DFT results

Formula, Symmetry, measured, Method, Remark, Formation energy from the elements [eV per atom]
KLiTaNbO6, R3, -, GGA-PBE, doubtful: it includes the strain energy of another functional's geometry, -2.56
TaC, F-43m, "TaC (cubic, Fm-3m): formation enthalpy = -143.1 kJ/mol, or -0.7416 eV/atom (298 K)", r²SCAN, doubtful: it includes the strain energy of another functional's geometry, -0.26